{"compound": "CeGe2SbTi2", "space_group": "P4mm", "method": "MACE-MPA-0 (machine-learned potential)", "elastic constant C11 [GPa]": 90.76, "elastic constant C12 [GPa]": 62.00, "elastic constant C13 [GPa]": 35.74, "elastic constant C33 [GPa]": 87.92, "elastic constant C44 [GPa]": -25.77}
{"compound": "ordered Hg0.375Zn0.625S", "space_group": "P3m1", "system": "(0001)-plane biaxial strain: +1%", "method": "DFT (PBE)", "volume [Å³/atom]": 22.9}
{"compound": "InAlPSb", "space_group": "Pmm2", "system": "-1.2% uniaxial strain along [001]", "method": "GW (G₀W₀@PBE)", "calculated smallest direct gap [eV]": 0.713}
{"compound": "Hf3ZrN4", "space_group": "Imm2", "method": "DFT (PBE)", "volume [Å³/atom]": 11.8}
{"compound": "AgAuPd2", "space_group": "C2/m", "system": "10 GPa", "method": "EAM (force field)", "volume [Å³/atom]": 14.9}
{"compound": "Ir", "system": "(111)-plane biaxial strain: +0.75%", "method": "DFT (PBE)", "density of states within about 0.2 eV of the Fermi level [states/eV per atom]": 0.969, "mean Fermi velocity [10⁵ m/s]": 7.588, "energy relative to the unstrained cell [meV/atom]": 3.681, "mean in-plane stress, positive in tension [GPa]": 5.455}
{"compound": "Cl12Cs4GaTa", "space_group": "R-3m", "method": "HSE03", "calculated band gap [eV]": 2.12}
{"compound": "Ge2Pd2Pt3Si3", "space_group": "Cmmm", "method": "DFT (PBEsol)", "density [g/cm³]": 11.63, "mean distance to the nearest neighbour [Å]": 2.566, "lattice constant a [Å]": 4.583, "lattice constant b [Å]": 21.52, "lattice constant c [Å]": 2.976, "mean distance from the Pt site to its 8 nearest neighbours [Å]": 2.676}
{"compound": "laffittite (AgAsHgS3)", "method": "DFT (r2SCAN)", "hole mass (harmonic mean over directions) [m_e]": 0.995}
{"compound": "ordered PdGe0.25Si0.75", "space_group": "Pm", "system": "(010)-plane biaxial strain: -3%", "method": "DFT (PBE)", "density of states within about 0.2 eV of the Fermi level [states/eV per atom]": 0.236, "energy relative to the unstrained cell [meV/atom]": 12.90, "mean in-plane stress, positive in tension [GPa]": -4.703}
{"compound": "Cu2H2OS", "space_group": "Pm", "method": "DFT (PBE)", "volume [Å³/atom]": 11.9}
{"compound": "HfNbSe4", "system": "freestanding sheet, uniaxial ΔL/L0 = -0.5% along the in-plane direction orthogonal to a shortest lattice vector", "method": "DFT (PBEsol)", "work function [eV]": 5.00}